Computed values

## antipolar orthorhombic (Pbca) Hf₀.₅Zr₀.₅O₂ with Ge on 3.12% of cation sites and uncompensated O vacancies on 1.56% of O sites, stress-free, Zr₁₆Hf₁₅GeO₆₃ SQS supercell, one configuration
HSE06 on r2SCAN+rVV10 geometries results
remark: not checked against measurements
offset of the highest occupied level from that of the polar Pca2_1 phase, aligned at the anions: -0.02 eV
CBM relative to the polar Pca21 phase's CBM, anion-aligned: 0.02 eV

## antipolar Hf₀.₅Zr₀.₅O₂ (orthorhombic, Pbca, No. 61) with cation-site occupancies of 3.12% Y and 3.12% Sc and a compensating O-site vacancy fraction of 1.56%, stress-free, Hf₁₅Zr₁₅YScO₆₃ SQS supercell, one configuration
HSE06 on r2SCAN+rVV10 geometries results
remark: not checked against measurements
offset of the highest occupied level from that of the polar Pca2_1 phase, aligned at the anions: -0.11 eV
CBM relative to the polar Pca21 phase's CBM, anion-aligned: -0.01 eV

## t-ZrO₂:Cd (P42/nmc) with 3.12% Cd on the cation sublattice and 1.56% charge-compensating V_O on the O sublattice, stress-free, Zr₃₁CdO₆₃ SQS supercell, one configuration
HSE06 on r2SCAN+rVV10 geometries results
remark: not checked against measurements
offset of the highest occupied level from that of the polar Pca2_1 phase, aligned at the anions: -0.05 eV
CBM relative to the polar Pca21 phase's CBM, anion-aligned: 0.45 eV

## (Gd, Sc)-codoped Pbcn HfO₂ with 3.12% Gd and 3.12% Sc on the cation sublattice and 1.56% compensating vacancies on the O sublattice, stress-free, Hf₃₀GdScO₆₃ SQS supercell, one configuration
HSE06 on r2SCAN+rVV10 geometries results
remark: not checked against measurements; 4f levels left out
offset of the highest occupied level from that of the polar Pca2_1 phase, aligned at the anions: -0.31 eV
CBM relative to the polar Pca21 phase's CBM, anion-aligned: -0.30 eV

## monoclinic (P21/c) ZrO₂ with Al on 12.5% and Si on 6.25% of cation sites and compensating vacancies on 3.12% of O sites, stress-free, Zr₂₆Al₄Si₂O₆₂ SQS supercell, one configuration
HSE06 on r2SCAN+rVV10 geometries results
remark: not checked against measurements; the polar phase is strongly distorted
offset of the highest occupied level from that of the polar Pca2_1 phase, aligned at the anions: 0.07 eV
CBM relative to the polar Pca21 phase's CBM, anion-aligned: 0.31 eV

## antipolar orthorhombic (Pbca) Hf0.5Zr0.5O2 with Sr on 6.25% of the cation sites and compensating vacancies on 3.12% of the O sites, stress-free, one quasi-random Hf15Zr15Sr2O62 cell
HSE06 on r2SCAN+rVV10 geometries results
remark: not checked against measurements
offset of the highest occupied level from that of the polar Pca2_1 phase, aligned at the anions: -0.11 eV
CBM relative to the polar Pca21 phase's CBM, anion-aligned: 0.25 eV

## antipolar Pbca-HfO₂ with 6.25% of the host cations replaced by gadolinium and 6.25% by niobium, stress-free, Hf₂₈Gd₂Nb₂O₆₄ SQS supercell, one configuration
HSE06 on r2SCAN+rVV10 geometries results
remark: not checked against measurements; 4f levels left out
offset of the highest occupied level from that of the polar Pca2_1 phase, aligned at the anions: -0.11 eV
CBM relative to the polar Pca21 phase's CBM, anion-aligned: -0.07 eV

## antipolar orthorhombic (Pbca) ZrO2 with Mg on 6.25% of the cation sites and compensating vacancies on 3.12% of the O sites, stress-free, one quasi-random Zr30Mg2O62 cell
HSE06 on r2SCAN+rVV10 geometries results
remark: not checked against measurements
offset of the highest occupied level from that of the polar Pca2_1 phase, aligned at the anions: -0.13 eV
CBM relative to the polar Pca21 phase's CBM, anion-aligned: -0.12 eV

## tetragonal (P42/nmc) HfO2 with Ce on 6.25% of the cation sites, with the dopants filling adjacent cation planes in turn, normal to the polar phase's b axis, stress-free, Hf30Ce2O64 cell
HSE06 on r2SCAN+rVV10 geometries results
remark: not checked against measurements
offset of the highest occupied level from that of the polar Pca2_1 phase, aligned at the anions: -0.16 eV
CBM relative to the polar Pca21 phase's CBM, anion-aligned: 0.08 eV

## Hf₀.₅Zr₀.₅O₂, tetragonal, S.G. P42/nmc, cation sites 12.5% Al and 12.5% Ta, stress-free, Hf₁₂Zr₁₂Al₄Ta₄O₆₄ SQS supercell, one configuration
HSE06 on r2SCAN+rVV10 geometries results
remark: not checked against measurements; the tetragonal cell is distorted, and is tetragonal only on average
offset of the highest occupied level from that of the polar Pca2_1 phase, aligned at the anions: -0.24 eV
CBM relative to the polar Pca21 phase's CBM, anion-aligned: -0.22 eV

## monoclinic P21/c HfO₂ doped with 9.38% Ti on the cation sites, stress-free, Hf₂₉Ti₃O₆₄ SQS supercell, one configuration
HSE06 on r2SCAN+rVV10 geometries results
remark: not checked against measurements
offset of the highest occupied level from that of the polar Pca2_1 phase, aligned at the anions: 0.05 eV
CBM relative to the polar Pca21 phase's CBM, anion-aligned: 0.00 eV

## tetragonal P42/nmc phase of HfO₂ with W substituting on 6.25% of the cation sublattice, charge-balanced by vacancies on 3.12% of the cation sites, stress-free, Hf₂₉W₂O₆₄ SQS supercell, one configuration
HSE06 on r2SCAN+rVV10 geometries results
remark: not checked against measurements; the tetragonal cell is distorted, and is tetragonal only on average
offset of the highest occupied level from that of the polar Pca2_1 phase, aligned at the anions: -0.08 eV
CBM relative to the polar Pca21 phase's CBM, anion-aligned: 0.36 eV

## t-phase HfO₂ (space group P42/nmc) with 12.5 cation% Te, stress-free, Hf₂₈Te₄O₆₄ SQS supercell, one configuration
HSE06 on r2SCAN+rVV10 geometries results
remark: not checked against measurements; the tetragonal cell is distorted, and is tetragonal only on average
offset of the highest occupied level from that of the polar Pca2_1 phase, aligned at the anions: -0.43 eV
CBM relative to the polar Pca21 phase's CBM, anion-aligned: -0.09 eV

## t-Hf₀.₅Zr₀.₅O₂:Fe (P42/nmc) with 18.8% Fe on the cation sublattice and 4.69% charge-compensating V_O on the O sublattice, stress-free, Hf₁₃Zr₁₃Fe₆O₆₁ SQS supercell, one configuration
HSE06 on r2SCAN+rVV10 geometries results
remark: not checked against measurements; the tetragonal cell is distorted, and is tetragonal only on average
offset of the highest occupied level from that of the polar Pca2_1 phase, aligned at the anions: 0.05 eV
CBM relative to the polar Pca21 phase's CBM, anion-aligned: 0.26 eV

## antipolar Pbca-HfO₂ with 6.25% of the host cations replaced by calcium and 6.25% by molybdenum, stress-free, Hf₂₈Ca₂Mo₂O₆₄ SQS supercell, one configuration
HSE06 on r2SCAN+rVV10 geometries results
remark: not checked against measurements
offset of the highest occupied level from that of the polar Pca2_1 phase, aligned at the anions: -0.04 eV
CBM relative to the polar Pca21 phase's CBM, anion-aligned: -0.09 eV

## antipolar orthorhombic (Pbca) Hf0.5Zr0.5O2 with Er on 6.25% of the cation sites and compensating vacancies on 1.56% of the O sites, stress-free, one quasi-random Hf15Zr15Er2O63 cell
HSE06 on r2SCAN+rVV10 geometries results
remark: not checked against measurements; 4f levels left out
offset of the highest occupied level from that of the polar Pca2_1 phase, aligned at the anions: -0.10 eV
CBM relative to the polar Pca21 phase's CBM, anion-aligned: 0.04 eV

## P21/c Hf₀.₅Zr₀.₅O₂ co-doped with 6.25% Y on the cation sublattice and 3.12% F on the anion sublattice, stress-free, Hf₁₅Zr₁₅Y₂O₆₂F₂ SQS supercell, one configuration
HSE06 on r2SCAN+rVV10 geometries results
remark: not checked against measurements
offset of the highest occupied level from that of the polar Pca2_1 phase, aligned at the anions: 0.00 eV
CBM relative to the polar Pca21 phase's CBM, anion-aligned: -0.24 eV

## (Gd,Sc):Hf₀.₅Zr₀.₅O₂, tetragonal P42/nmc, 3.12% Gd plus 3.12% Sc cation-site substitution with compensating vacancies on 1.56% of O sites, stress-free, Hf₁₅Zr₁₅GdScO₆₃ SQS supercell, one configuration
HSE06 on r2SCAN+rVV10 geometries results
remark: not checked against measurements; 4f levels left out
offset of the highest occupied level from that of the polar Pca2_1 phase, aligned at the anions: -0.11 eV
CBM relative to the polar Pca21 phase's CBM, anion-aligned: 0.76 eV

## monoclinic P21/c Hf₀.₅Zr₀.₅O₂ with 6.25% cation-site Fe doping and 1.56% of O sites vacant for charge compensation, stress-free, Hf₁₅Zr₁₅Fe₂O₆₃ SQS supercell, one configuration
HSE06 on r2SCAN+rVV10 geometries results
remark: not checked against measurements
offset of the highest occupied level from that of the polar Pca2_1 phase, aligned at the anions: -0.05 eV
CBM relative to the polar Pca21 phase's CBM, anion-aligned: 0.00 eV

## t-HfO₂:Al (P42/nmc) with 18.8% Al on the cation sublattice and 4.69% charge-compensating V_O on the O sublattice, stress-free, Hf₂₆Al₆O₆₁ SQS supercell, one configuration
HSE06 on r2SCAN+rVV10 geometries results
remark: not checked against measurements; the polar phase is strongly distorted; the tetragonal cell is distorted, and is tetragonal only on average
offset of the highest occupied level from that of the polar Pca2_1 phase, aligned at the anions: -0.04 eV
CBM relative to the polar Pca21 phase's CBM, anion-aligned: 0.10 eV

## monoclinic P21/c HfO₂ with 6.25% cation-site Sm doping and 1.56% of O sites vacant for charge compensation, stress-free, Hf₃₀Sm₂O₆₃ SQS supercell, one configuration
HSE06 on r2SCAN+rVV10 geometries results
remark: not checked against measurements; 4f levels left out
offset of the highest occupied level from that of the polar Pca2_1 phase, aligned at the anions: 0.05 eV
CBM relative to the polar Pca21 phase's CBM, anion-aligned: 0.63 eV

## t-phase Hf₀.₅Zr₀.₅O₂ (space group P42/nmc) with 3.12 cation% Ce, stress-free, Zr₁₆Hf₁₅CeO₆₄ SQS supercell, one configuration
HSE06 on r2SCAN+rVV10 geometries results
remark: not checked against measurements
offset of the highest occupied level from that of the polar Pca2_1 phase, aligned at the anions: -0.20 eV
CBM relative to the polar Pca21 phase's CBM, anion-aligned: 0.10 eV

## antipolar orthorhombic (Pbca) Hf₀.₅Zr₀.₅O₂ with Al on 6.25% of cation sites, compensating vacancies on 1.56% and uncompensated vacancies on 1.56% of O sites, stress-free, Hf₁₅Zr₁₅Al₂O₆₂ SQS supercell, one configuration
HSE06 on r2SCAN+rVV10 geometries results
remark: not checked against measurements
offset of the highest occupied level from that of the polar Pca2_1 phase, aligned at the anions: 0.05 eV
CBM relative to the polar Pca21 phase's CBM, anion-aligned: 0.23 eV

## non-polar orthorhombic (Pbcn) HfO2 with N on 9.38% of the anion sites and compensating vacancies on 4.69% of the O sites, relaxed lattice, Hf₃₂O₅₅N₆ simulation cell
HSE06 on r2SCAN+rVV10 geometries results
remark: not checked against measurements
offset of the highest occupied level from that of the polar Pca2_1 phase, aligned at the anions: 0.12 eV
CBM relative to the polar Pca21 phase's CBM, anion-aligned: -0.72 eV

## t-HfO₂:Gd (P42/nmc) with 6.25% Gd on the cation sublattice and 1.56% charge-compensating V_O on the O sublattice, stress-free, Hf₃₀Gd₂O₆₃ SQS supercell, one configuration
HSE06 on r2SCAN+rVV10 geometries results
remark: not checked against measurements; 4f levels left out
offset of the highest occupied level from that of the polar Pca2_1 phase, aligned at the anions: -0.11 eV
CBM relative to the polar Pca21 phase's CBM, anion-aligned: 1.13 eV

## antipolar Pbca-Hf₀.₅Zr₀.₅O₂ with 6.25% of the host cations replaced by yttrium and 6.25% by tantalum, stress-free, Hf₁₄Zr₁₄Y₂Ta₂O₆₄ SQS supercell, one configuration
HSE06 on r2SCAN+rVV10 geometries results
remark: not checked against measurements
offset of the highest occupied level from that of the polar Pca2_1 phase, aligned at the anions: -0.12 eV
CBM relative to the polar Pca21 phase's CBM, anion-aligned: -0.12 eV

## monoclinic P21/c HfO₂ with 12.5% cation-site B doping and 3.12% of O sites vacant for charge compensation, stress-free, Hf₂₈B₄O₆₂ SQS supercell, one configuration
HSE06 on r2SCAN+rVV10 geometries results
remark: not checked against measurements
offset of the highest occupied level from that of the polar Pca2_1 phase, aligned at the anions: -0.25 eV
CBM relative to the polar Pca21 phase's CBM, anion-aligned: -0.10 eV

## tetragonal (P42/nmc) HfO₂:V,N with V at a cation-site fraction of 3.12% and N at an anion-site fraction of 1.56%, stress-free, Hf₃₁VO₆₃N SQS supercell, one configuration
HSE06 on r2SCAN+rVV10 geometries results
remark: not checked against measurements; the tetragonal cell is distorted, and is tetragonal only on average
offset of the highest occupied level from that of the polar Pca2_1 phase, aligned at the anions: 0.09 eV
CBM relative to the polar Pca21 phase's CBM, anion-aligned: 0.43 eV

## t-HfO₂:Fe (P42/nmc) with 6.25% Fe on the cation sublattice and 1.56% charge-compensating V_O on the O sublattice, stress-free, Hf₃₀Fe₂O₆₃ SQS supercell, one configuration
HSE06 on r2SCAN+rVV10 geometries results
remark: not checked against measurements; the tetragonal cell is distorted, and is tetragonal only on average
offset of the highest occupied level from that of the polar Pca2_1 phase, aligned at the anions: -0.06 eV
CBM relative to the polar Pca21 phase's CBM, anion-aligned: 0.30 eV

## t-HfO₂:Yb (P42/nmc) with 6.25% Yb on the cation sublattice and 1.56% charge-compensating V_O on the O sublattice, stress-free, Hf₃₀Yb₂O₆₃ SQS supercell, one configuration
HSE06 on r2SCAN+rVV10 geometries results
remark: not checked against measurements; 4f levels left out
offset of the highest occupied level from that of the polar Pca2_1 phase, aligned at the anions: -0.09 eV
CBM relative to the polar Pca21 phase's CBM, anion-aligned: 1 eV

## antipolar Pbca phase of Hf₀.₅Zr₀.₅O₂ with Co substituted on 9.38% of the cation sites and 4.69% of the O sites vacant for charge compensation, stress-free, Zr₁₅Hf₁₄Co₃O₆₁ SQS supercell, one configuration
HSE06 on r2SCAN+rVV10 geometries results
remark: not checked against measurements
offset of the highest occupied level from that of the polar Pca2_1 phase, aligned at the anions: -0.16 eV
CBM relative to the polar Pca21 phase's CBM, anion-aligned: 0.32 eV

## orthorhombic antipolar ZrO₂ (space group No. 61, Pbca) containing tin on 3.12% of its cation sites, stress-free, Zr₃₁SnO₆₄ SQS supercell, one configuration
HSE06 on r2SCAN+rVV10 geometries results
remark: not checked against measurements
offset of the highest occupied level from that of the polar Pca2_1 phase, aligned at the anions: -0.12 eV
CBM relative to the polar Pca21 phase's CBM, anion-aligned: -0.11 eV